Calculated properties

Calculations on monoclinic Cd3Se2S (Cc) with self-consistent phonons (a learned potential corrected by r²SCAN+rVV10, on DFT's structure as the potential relaxed it when warm) yield an onset temperature of phonon stability (SCPH, ML potential corrected to r²SCAN) of 0.0 K, an anharmonicity measure σ^A at room temperature without zero-point motion (SCPH, r2SCAN-corrected potential) of 0.27, a static frequency of the softest cell-doubling mode at room temperature (SCPH, r2SCAN-corrected potential) of 27 cm^-1, a static ω(Γ) of the lowest optical branch at room temperature (SCPH, ML potential corrected to r2SCAN) of 32 cm^-1, a lowest optical phonon frequency at q = 0 in the static limit, if the mode is polar, at room temperature from SCPH with a machine-learned potential corrected to r2SCAN of 32 cm^-1 and a minimum static SCPH frequency in the supercell at room temperature with a machine-learned potential corrected to r2SCAN of 23 cm^-1.